elementary step MoO(C6H6)* + * → MoO* + C6H6* on Mo(321) | harmonic transition-state theory on rev-vdW-DF2 (remark: this method missed its lab check on barriers; an adsorbate's ring lies on the surface, and has nearly left its metal; no saddle was found on the path) | log10 of the rate constant of the forward reaction in s⁻¹ at 200 °C: 9.1 | log10 of the rate constant of the forward reaction in s⁻¹ at 300 °C: 9.9 | log10 of the rate constant of the forward reaction in s⁻¹ at 400 °C: 10.6
elementary step Al(CH3)3Cl* + * → Al(CH3)2Cl* + CH3* on Ru(0001) | harmonic transition-state theory on rev-vdW-DF2 (remark: this method missed its lab check on barriers; a bond is so stretched that an adsorbate may be little more than its pieces) | log10 of the rate constant of the forward reaction in s⁻¹ at 200 °C: 11.5 | log10 of the rate constant of the forward reaction in s⁻¹ at 300 °C: 11.7 | log10 of the rate constant of the forward reaction in s⁻¹ at 400 °C: 11.9
cyclo[CH(O)CH2CH2CHCHCH2CH2CH]* → cod* + O* on Ir(100), cod: 1,5-cyclooctadiene | harmonic transition-state theory on r2SCAN+rVV10//rev-vdW-DF2 (remark: the same calculation in rev-vdW-DF2 missed its lab check on barriers) | log10 of the rate constant of the forward reaction in s⁻¹ at 200 °C: 4.0 | log10 of the rate constant of the forward reaction in s⁻¹ at 300 °C: 5.6 | log10 of the rate constant of the forward reaction in s⁻¹ at 400 °C: 6.8 | log10 kb (s⁻¹ per site, unit coverages) at 300 °C: 1.3
elementary step CH3CH(CH3)OH* ⟶ CH3C(CH3)OH* + H* on a Rh(111) surface precovered with hexafluoroacetylacetonate at 1.3 nm⁻², 1.57 nm² cell, hfac: hexafluoroacetylacetonate | harmonic transition-state theory on optB88-vdW//rev-vdW-DF2 (remark: the same calculation in rev-vdW-DF2 missed its lab check on clean surfaces' barriers; may be too fast, as any rise to the separated fragments isn't counted) | log10 of the rate constant of the forward reaction in s⁻¹ at 200 °C: 3.3 | log10 of the rate constant of the forward reaction in s⁻¹ at 300 °C: 5.1 | log10 of the rate constant of the forward reaction in s⁻¹ at 400 °C: 6.3